| formula | symmetry | lab value | functional | calculated direct gap E$_g$,dir [eV] | median photon energy of the optical transitions [eV] | energy with respect to the hexagonal close-packed structure [meV atom⁻¹] |
|---|---|---|---|---|---|---|
| Kr (krypton) | Fm-3m | Kr (solid, Fm-3m): band gap = 11.61 eV | HSE06+D3 | 8.650 | 14.25 | 0.01 |